Computed values

We ran LAK on r2SCAN geometries on 3C-SiC (space group F-43m) doped with 1.5×10²¹ cm⁻³ V occupying 3.12% of the C sites (periodic array of neutral dopants, at the undoped r2SCAN lattice, site symmetry 3m, no spin-orbit coupling) (remark: not checked against measurements; the conduction band edge is ill-defined) and found that its doping-induced shift of the lowest sublevel of the split conduction band edge (majority spin) is -0.982 eV, its percentage spectral weight in the lowest-lying majority-spin level of the split conduction band bottom is 14 %, its energy shift upon doping of the second-lowest majority-spin level of the split conduction band minimum is -0.869 eV, its percentage spectral weight of the second-lowest split CBM level, majority-spin channel is 30 %, its shift upon doping of the third-lowest split CB-edge level, spin-majority is 0.471 eV and its percentage spectral weight of the third-lowest split CBM level, majority-spin channel is 35 %.
When 3C-SiC (F-43m) with Zn on 6.25% of the C sites (3.0×10²¹ cm⁻³) (periodic array of neutral dopants, at the undoped r2SCAN lattice, no spin-orbit coupling) is calculated with r²SCAN (remark: not checked against measurements), the doping-induced shift of the lowest level of the split conduction band edge (minority spin) is -0.119 eV, the share of the minority-spin CBM spectral weight carried by the lowest split level is 28 %, the change in energy with doping of the next-to-lowest level split from the bottom of the conduction band, for minority spin is 0.356 eV and the minority-spin spectral weight of the second-lowest level of the split conduction band edge is 63 %.
When AlN (P63mc) at a doping level of 1.3×10²¹ cm⁻³ (2.78% substitution of N by O) (periodic array of neutral dopants, at the undoped r2SCAN lattice, no spin-orbit coupling) is calculated with HSE06 on r2SCAN geometries (remark: not checked against measurements), the energy shift on doping of the lowest component of the split conduction band minimum is -0.402 eV, the spectral weight of the lowest level of the split conduction band edge is 87 %, the conduction band edge shift ΔEc on doping (second-lowest split level) is 0.950 eV and the spectral weight of the second-lowest level of the split conduction band edge is 12 %.
We ran r²SCAN on C-doped cubic BN (F-43m) with 6.25% of the N sites substituted (5.3×10²¹ cm⁻³) (periodic array of neutral dopants, at the undoped r2SCAN lattice, no spin-orbit coupling) (remark: not checked against measurements) and found that its energy shift on doping of the lowest component of the split conduction band minimum is 0.150 eV, its spectral weight of the lowest level of the split conduction band edge is 67 %, its conduction band edge shift ΔEc on doping (second-lowest split level) is 0.376 eV and its spectral weight of the second-lowest level of the split conduction band edge is 33 %.